Task: estimate the rev-vdW-DF2 result for trigonal Ge2Sb2Te5.
Answer: density 6.17 g/cm³, energy above competing phases 22 meV/atom and states at Fermi level 0.02 per eV per atom
Experiment gives it a density of 6.35 g/cm³ (trigonal, single crystal, X-ray density).

Task: estimate the r²SCAN+rVV10 result for Ca3Al2As4 [No. 15].
Answer: calculated band gap 1.4 eV

Task: estimate the r²SCAN+U result for SrTi3O4 [Ama2].
Answer: density 4.70 g/cm³ and energy above competing phases 99 meV/atom

Q: What does r²SCAN+U give for MnO [No. 166]?
A: The density is 5.36 g/cm³ and the energy above competing phases is 38 meV/atom.
Experiment gives MnO (Fm-3m) a density of 5.45 g/cm³ (298 K).

Q: What does r²SCAN+rVV10 give for (O2)2Al4(F2)F14 [P-1]?
A: The calculated least direct gap is 1.23 eV.

Task: estimate the r2SCAN result for Fe2PdAg [No. 123] (remark: the magnetic order is undecided).
Answer: largest atomic moment 3.18 μB, magnetisation 1.27 T, size of the spin polarisation at Fermi level 53 % and lead of parallel spins over the best other order 4 meV per magnetic atom

Task: estimate the r²SCAN+rVV10 result for In3NbS6 [I-4m2].
Answer: volume 23 Å³/atom

Task: estimate the r²SCAN+DMFT at 600 K with a fixed double counting result for TiTa7Fe4Ir6Sn8 [No. 115] (double counting: fixed, bands: r2scan, kelvin: 600).
Answer: magnetic ions' share of the states at the poorer edge of the gap by DMFT, taken as 0 if there is no gap or a wide band sets it 0.00 %